Computed values

When OsSi4P4 (P1) is calculated with HSE06 hybrid DFT, the calculated least direct gap is 2.58 eV.
When MgAlSiN3 (P2_1) is calculated with GGA-PBEsol, the calculated band gap is 4.04 eV.
We ran r²SCAN+rVV10, under hydrostatic pressure on Cs2LiAlAs2 (Ibam) and found that its bulk modulus under hydrostatic pressure is 24 GPa.
We ran GGA-PBEsol on LaRuN2 (P4/mmm) and found that its phonon-limited resistivity at 300 K along the best direction is 12.96 μΩ cm, its ratio of the highest to the lowest resistivity by direction is 14.85, its phonon-limited resistivity at 77 K by Ziman's formula is 2.75 μΩ cm, its rise of the phonon-limited resistivity with temperature at 300 K is 0.395 % per K, its Drude lifetime of the electrons at 300 K is 7.7 fs and its plasma energy in PBEsol is 5.82 eV.
We ran r2SCAN meta-GGA on tetragonal lanthanum vanadate (I4_1/amd) and found that its density is 4.63 g/cm³, its energy above competing phases is -172 meV/atom and its cohesive energy is 6.60 eV/atom.
When Na3Mg (Pm-3m) is calculated with GGA-PBEsol, the logarithmic mean energy of the phonons that couple is 11.3 meV and the product of λ and the phonons' mean square energy is 52 meV².
When Mg2PCl (R-3m) is calculated with time-dependent LDA, the main peak of electron energy loss by TDDFT is 16.0 eV.
We ran r²SCAN+rVV10 on SrMg2Sb2 (P-3m1) and found that its density is 4.20 g/cm³, its energy above competing phases is -121 meV/atom and its cohesive energy is 3.16 eV/atom. As measured, it has a density of 4.2 g/cm³ (Al2CaSi2 type, X-ray density).
When BaAuP (P6_3/mmc) is calculated with r²SCAN+rVV10, the calculated band gap is 0.00 eV.
When MgCu2Al (P3m1) is calculated with r2SCAN meta-GGA, the energy above competing phases is 18 meV/atom and the states at Fermi level is 0.23 per eV per atom.
When elpasolite Cs2LiLuCl6 is calculated with r²SCAN+rVV10, the static dielectric constant is 8.4.
We ran r²SCAN+rVV10, averaged at 300 K on In4TeSe5 (Pm) and found that its mean hole mass is 1.409 mₑ.